First-principles data

MACE-MPA-0 (machine-learned potential) gives Cs2AgCuO2 in C2/m a bulk modulus of 18 GPa.